Calculated properties

GaAl2Sb3 [P3m1, no. 156] by PET-MAD-S 1.6 (machine-learned potential) => B0 51 GPa
RuVO4 [Cmmm, no. 65] by SevenNet-l3i5 (machine-learned potential) => B0 183 GPa
EuSnO2S [P4/mmm, no. 123] by MACE-MPA-0 (machine-learned potential) => B0 92 GPa
MgNi3O4 [R-3m, no. 166] by GGA-PBEsol => B0 208 GPa
Cd3STe2 [P3m1] by PET-OMAD-S+D3(BJ) (machine-learned potential) => B0 50 GPa
MgZnAsI [P3m1, no. 156] by PBE+D3(BJ) => B0 27 GPa
ordered Ba0.5Sr0.5Ga2 [Pmmm, no. 47] by MACE-MPA-0 (machine-learned potential) => B0 36 GPa
ordered Ga0.5Al0.5Sb [P-4m2, no. 115] by GGA-PBEsol => B0 54 GPa
MnFeCo6 [P4/mmm, no. 123] by PET-OMat-S (machine-learned potential) => B0 92 GPa
BaBiO2Cl [Cmcm], on the lattice of PbBiO2Cl by PET-MAD-S 1.6 (machine-learned potential) => B0 72 GPa
bct Sn [I4/mmm, no. 139] by PBE+D3(BJ) => B0 50 GPa; vs observed: bulk modulus 56.65 GPa (body-centered tetragonal, high-pressure phase, extrapolated to zero pressure, diamond anvil XRD)
ordered ZnSe0.5Te0.5 [R3m, no. 160] by PET-OMat-S (machine-learned potential) => B0 48 GPa
Hg5S2Se2Te [R3m] by Stillinger-Weber (force field) => B0 54 GPa
LiGaS2 [P3m1, no. 156] by PET-MAD-S 1.6 (machine-learned potential) => B0 43 GPa
Ti2SiN4 [I-42d, no. 122] by PET-OMAD-S+D3(BJ) (machine-learned potential) => B0 168 GPa
ordered Sc0.5In0.25Al0.25N [P4/mmm, no. 123] by GGA-PBEsol => B0 201 GPa